Computed values

## reaction Ir(MeCp)(chd)* → Ir(cyclo[CH2CHCHCHCHCH])(MeCp)* + H* on Ir(111) precovered with 3.7 NH per nm², 1.61 nm² cell, chd: 1,3-cyclohexadiene
optB88-vdW//rev-vdW-DF2 results
remark: the same calculation in rev-vdW-DF2 missed its lab check on clean surfaces' barriers; the barrier may be too high, as the path starts above the reactants' lowest state; the layer rearranges into a higher form than its reference, and a lower one may exist; the search may have missed a lower arrangement of the layer
activation energy from the adsorbed reactant: 1.47 eV
E_TS − E(gas-phase reactant): 0.33 eV

## MoOF4 adsorbed on Mo(110) precovered with 10.7 H per nm², 1.12 nm² cell
rev-vdW-DF2 results
net adsorbate charge (Bader partitioning of the electron density): -1.70 e
Δφ on adsorption: 0.74 eV
ω_max of the adsorbate (harmonic): 612 cm^-1